We ran RPBE on r2SCAN geometries on the generalized stacking fault at half of the 1/6[11-2] displacement on (111) in a random fcc Ir0.5Rh0.5 alloy (neglecting segregation) (remark: not checked against measurements) and found that its generalized stacking fault energy is 533 mJ/m².